Simulation summary

Q: What does HSE06 on r2SCAN geometries give for a Ga atom (bonded to 4 O; 2.26 Å from the defect) at interstitial H (charge -1; as H on metal; nearest metals Ga at 1.6 Å, Ga at 2.3 Å, Ga at 2.5 Å, Ga at 2.7 Å and Ga at 3.0 Å) in amorphous In-Ga-Zn oxide (In:Ga:Zn = 2:3:1) (remark: such values missed their lab check; a learned potential made the glass; usually not the lowest form at this charge; the sign means little, as η is near 1)?
A: The quadrupole interaction constant C_Q of the ⁷¹Ga nucleus is -10.3 MHz.

Q: What does rev-vdW-DF2 with spin-orbit coupling give for a van der Waals bilayer of WSSe in AbA BcB registry with the S sides of its two S-W-Se layers facing each other (out-of-plane pressure of 8 GPa, stacking labeled bottom to top, anions in uppercase) (remark: not checked against measurements)?
A: The K-point splitting of the top two valence bands is 182 meV and the mean on-site electrostatic potential of the top layer with respect to that of the bottom layer is -160.7 mV.